| compound | case | functional | mean separation of the defect's boron atom from 3 neighbouring nitrogen atoms [Å] |
|---|---|---|---|
| c-BN | B_{N}, charge +4, C3v symmetry | RPBE at r2SCAN's lattice | 1.589 |